TaMoRuCo2Rh3 (space group Pm) | MACE-MPA-0 (machine-learned potential) | atomic volume 13.8 A^3/atom
BaRuO3 (space group P63mc), Fe_Ru, 25% Fe-doped | PBEsol+SOC (remark: doubtful: the cells may be in different spin or electronic states, so their differences needn't come from the stated change) | mean density of states in a window of roughly ±0.4 eV centred on E_F 0.510 states/eV per atom